amorphous gallium zinc oxide with an atomic Ga:Zn ratio of 2:1, O atom (bonded to 2 Ga and 1 Zn; 2.46 Å from the defect) at an O vacancy holding two H (charge 0; as two H on metals; the missing O was bonded to 3 Ga; nearest metals Ga at 1.6 Å, Ga at 2.2 Å, Ga at 3.1 Å, Zn at 3.2 Å and Ga at 3.3 Å); HSE06 on r²SCAN geometries (remark: such values missed their lab check; a learned potential made the glass); C_Q (e²qQ/h) of ¹⁷O -5.60 MHz
amorphous mixed oxide of indium, gallium and zinc in the atomic proportions 1:2:1, O atom (bonded to 1 In and 2 Ga at 1.87 to 2.11 Å), defect-free, quenched sample 4; LAK on r²SCAN geometries (remark: such values missed their lab check; a learned potential made the glass); C_Q (e²qQ/h) of ¹⁷O 6.36 MHz
amorphous In-Ga oxide (In:Ga = 1:1), O atom (bonded to 1 In and 2 Ga; 3.38 Å from the defect) at interstitial H (charge +1; as a hydroxyl; nearest metals Ga at 2.5 Å, Ga at 2.6 Å, In at 2.7 Å, In at 3.0 Å and In at 3.0 Å); r2SCAN (remark: such values missed their lab check; a learned potential made the glass); C_Q (e²qQ/h) of ¹⁷O 4.89 MHz; electric field gradient asymmetry parameter 0.23
amorphous In-Ga-Zn oxide (In:Ga:Zn = 2:2:1), O atom (of a hydroxyl; neighbours Ga at 1.88 Å (which has 4 O), Ga at 1.96 Å (4 O); H at 0.991 Å; 0.99 Å from the defect) at interstitial H (charge +1; as a hydroxyl; nearest metals Ga at 2.4 Å, Ga at 2.4 Å, In at 2.9 Å, In at 3.1 Å and Ga at 3.1 Å); LAK on r²SCAN geometries (remark: such values missed their lab check; a learned potential made the glass); C_Q (e²qQ/h) of ¹⁷O 6.60 MHz; electric field gradient asymmetry parameter 0.80
amorphous mixed oxide of indium, gallium and zinc in the atomic proportions 3:1:2, O atom (bonded to 1 In, 1 Ga and 1 Zn at 1.85 to 2.08 Å) (the higher in coupling of 2 such), defect-free, quenched sample 6; LAK on r²SCAN geometries (remark: such values missed their lab check; a learned potential made the glass); C_Q (e²qQ/h) of ¹⁷O 4.78 MHz
amorphous mixed oxide of indium, gallium and zinc in the atomic proportions 1:3:2, O atom (bonded to 1 Ga and 2 Zn; 3.32 Å from the defect) at interstitial H (charge -1; as a hydroxyl; nearest metals Zn at 2.4 Å, Zn at 2.5 Å, Zn at 2.8 Å, In at 2.9 Å and Ga at 2.9 Å); LAK on r²SCAN geometries (remark: such values missed their lab check; a learned potential made the glass; metals trap two of the electrons, and in HSE06 such forms are almost never as stable as charge +1); C_Q (e²qQ/h) of ¹⁷O 3.39 MHz
amorphous mixed oxide of indium, gallium and zinc in the atomic proportions 4:1:1, O atom (bonded to 2 In and 1 Ga; 3.06 Å from the defect) at an O vacancy holding one H (charge -1; as H on metal; the missing O was bonded to 4 In; nearest metals Ga at 1.7 Å, In at 1.7 Å, In at 1.8 Å, In at 3.2 Å and Zn at 3.6 Å); HSE06 on r²SCAN geometries (remark: such values missed their lab check; a learned potential made the glass; it may ionize in a larger cell; metals trap two of the electrons, and in HSE06 such forms are almost never as stable as charge +1; the sign means little, as η is near 1); C_Q (e²qQ/h) of ¹⁷O -3.68 MHz
amorphous indium zinc oxide with an atomic In:Zn ratio of 1:1, O atom (bonded to 3 In and 1 Zn at 2.05 to 2.17 Å), defect-free, quenched sample 3; r²SCAN with semicore states (remark: such values missed their lab check; a learned potential made the glass); C_Q (e²qQ/h) of ¹⁷O 2.46 MHz
amorphous mixed oxide of indium, gallium and zinc in the atomic proportions 4:2:3, O atom (bonded to 2 In and 1 Ga; 3.27 Å from the defect) at an O vacancy holding two H (charge 0; as two H on metals; the missing O was bonded to 4 In; nearest metals In at 2.1 Å, In at 2.2 Å, In at 2.6 Å, In at 2.6 Å and In at 3.3 Å); HSE06 on r²SCAN geometries (remark: such values missed their lab check; a learned potential made the glass); C_Q (e²qQ/h) of ¹⁷O 4.41 MHz
amorphous gallium zinc oxide with an atomic Ga:Zn ratio of 5:1, O atom (bonded to 2 Ga and 1 Zn; 3.15 Å from the defect) at an O vacancy (charge +2; the missing O was bonded to 3 Ga; nearest metals Ga at 2.3 Å, Ga at 2.3 Å, Ga at 2.6 Å, Ga at 2.8 Å and Ga at 3.5 Å); HSE06 on r²SCAN geometries (remark: such values missed their lab check; a learned potential made the glass); C_Q (e²qQ/h) of ¹⁷O 4.52 MHz
amorphous InGaZnO₄ with a low mass density of 5.53 g cm⁻³, O atom (bonded to 4 In; 3.43 Å from the defect) at interstitial H (charge +1; as a hydroxyl; nearest metals Zn at 2.5 Å, In at 2.6 Å, In at 2.6 Å, In at 2.7 Å and Ga at 2.9 Å); r2SCAN (remark: such values missed their lab check; a learned potential made the glass); C_Q (e²qQ/h) of ¹⁷O 3.40 MHz; electric field gradient asymmetry parameter 0.68
amorphous mixed oxide of indium, gallium and zinc in the atomic proportions 3:2:1, O atom (bonded to 1 In, 1 Ga and 2 Zn at 1.85 to 2.39 Å), defect-free, quenched sample 1; HSE06 on r²SCAN geometries (remark: such values missed their lab check; a learned potential made the glass); C_Q (e²qQ/h) of ¹⁷O -2.70 MHz
amorphous mixed oxide of indium, gallium and zinc in the atomic proportions 10:1:1, O atom (bonded to 3 In; to 4 In without the defect; 2.24 Å from the defect) at an O vacancy (charge +2; the missing O was bonded to 3 In; nearest metals In at 1.9 Å, In at 2.2 Å, In at 2.6 Å, In at 3.5 Å and In at 3.7 Å); r2SCAN (remark: such values missed their lab check; a learned potential made the glass; the structure isn't a minimum in HSE06; includes a lasting rearrangement of the glass; the sign means little, as η is near 1); C_Q (e²qQ/h) of ¹⁷O -4.28 MHz; electric field gradient asymmetry parameter 0.92
amorphous indium gallium oxide with an atomic In:Ga ratio of 3:1, O atom (bonded to 4 In at 2.11 to 2.28 Å), defect-free, quenched sample 4; LAK on r²SCAN geometries (remark: such values missed their lab check; a learned potential made the glass); C_Q (e²qQ/h) of ¹⁷O -1.79 MHz
amorphous indium gallium oxide with an atomic In:Ga ratio of 1:5, O atom (bonded to 3 Ga; 1.84 Å from the defect) at interstitial H (charge -1; as a hydroxyl; nearest metals Ga at 2.6 Å, Ga at 2.6 Å, In at 2.8 Å, Ga at 3.1 Å and Ga at 3.1 Å); HSE06 on r²SCAN geometries (remark: such values missed their lab check; a learned potential made the glass; metals trap two of the electrons, and in HSE06 such forms are almost never as stable as charge +1); C_Q (e²qQ/h) of ¹⁷O 4.74 MHz
amorphous gallium zinc oxide with an atomic Ga:Zn ratio of 1:2, O atom (bonded to 1 Ga and 3 Zn; 3.25 Å from the defect) at an O vacancy (charge +2; the missing O was bonded to 4 Zn; nearest metals Zn at 2.1 Å, Zn at 2.4 Å, Zn at 2.5 Å, Zn at 2.9 Å and Ga at 3.0 Å); HSE06 on r²SCAN geometries (remark: such values missed their lab check; a learned potential made the glass; includes a lasting rearrangement of the glass); C_Q (e²qQ/h) of ¹⁷O 3.09 MHz
amorphous indium zinc oxide with an atomic In:Zn ratio of 1:3, O atom (bonded to 2 In and 2 Zn; to 3 In and 1 Zn without the defect; 2.76 Å from the defect) at an O vacancy (charge 0; the missing O was bonded to 2 In and 2 Zn; nearest metals In at 1.4 Å, Zn at 2.1 Å, In at 2.7 Å, Zn at 3.2 Å and Zn at 3.3 Å); LAK on r²SCAN geometries (remark: such values missed their lab check; a learned potential made the glass; includes a lasting rearrangement of the glass); C_Q (e²qQ/h) of ¹⁷O 2.10 MHz
amorphous mixed oxide of indium, gallium and zinc in the atomic proportions 5:1:6, O atom (bonded to 4 In at 2.13 to 2.29 Å), defect-free, quenched sample 4; r²SCAN with semicore states (remark: such values missed their lab check; a learned potential made the glass); C_Q (e²qQ/h) of ¹⁷O 3.65 MHz
amorphous mixed oxide of indium, gallium and zinc in the atomic proportions 2:1:2, O atom (bonded to 2 In and 1 Ga; to 2 In, 1 Ga and 1 Zn without the defect; 2.97 Å from the defect) at interstitial H (charge -1; as H on metal; nearest metals Ga at 1.7 Å, In at 1.9 Å, In at 3.0 Å, Ga at 3.0 Å and In at 3.2 Å); r2SCAN (remark: such values missed their lab check; a learned potential made the glass; usually not the lowest form at this charge); C_Q (e²qQ/h) of ¹⁷O 2.46 MHz; electric field gradient asymmetry parameter 0.23
amorphous In-Ga-Zn oxide (In:Ga:Zn = 1:3:6), O atom (bonded to 1 Ga and 2 Zn; 2.81 Å from the defect) at interstitial H (charge -1; as H on metal; nearest metals Ga at 1.7 Å, Zn at 1.8 Å, Ga at 2.2 Å, Ga at 2.6 Å and In at 3.5 Å); HSE06 on r²SCAN geometries (remark: such values missed their lab check; a learned potential made the glass; usually not the lowest form at this charge); C_Q (e²qQ/h) of ¹⁷O 4.53 MHz
amorphous mixed oxide of indium, gallium and zinc in the atomic proportions 1:1:2, O atom (bonded to 1 In and 3 Zn; 3.78 Å from the defect) at an O vacancy (charge +2; the missing O was bonded to 1 Ga and 2 Zn; nearest metals Zn at 1.9 Å, Zn at 2.1 Å, Ga at 2.6 Å, Ga at 3.1 Å and Zn at 3.2 Å); HSE06 on r²SCAN geometries (remark: such values missed their lab check; a learned potential made the glass); C_Q (e²qQ/h) of ¹⁷O -3.30 MHz
In₂O₃ with an amorphous structure, O atom (bonded to 4 In at 2.14 to 2.24 Å), defect-free, quenched sample 3; HSE06 on r²SCAN geometries (remark: such values missed their lab check; a learned potential made the glass); C_Q (e²qQ/h) of ¹⁷O -1.74 MHz
amorphous In-Ga-Zn oxide (In:Ga:Zn = 5:1:3), O atom (bonded to 3 In and 1 Zn; 3.94 Å from the defect) at interstitial H (charge +1; as a hydroxyl; nearest metals Zn at 2.3 Å, In at 2.6 Å, In at 2.7 Å, In at 2.7 Å and Zn at 3.0 Å); r2SCAN (remark: such values missed their lab check; a learned potential made the glass); C_Q (e²qQ/h) of ¹⁷O -2.23 MHz; electric field gradient asymmetry parameter 0.77
amorphous mixed oxide of indium, gallium and zinc in the atomic proportions 2:1:1, O atom (bonded to 2 In and 2 Zn at 2.08 to 2.22 Å), defect-free, quenched sample 2; LAK on r²SCAN geometries (remark: such values missed their lab check; a learned potential made the glass); C_Q (e²qQ/h) of ¹⁷O 1.91 MHz